Computed values

Formula  Space group  Case  Method  Minimum principal value of the onsite force-constant tensor Φii of the cobalt atom [eV/Å²]  Middle eigenvalue of the on-site force-constant matrix of Co [eV/Å²]  Largest eigenvalue of the on-site force-constant matrix of Co [eV/Å²]
wurtzite GaN  P63mc  Co on Ga's site, charge +2  DFT-r2SCAN  23.9  24.4  24.4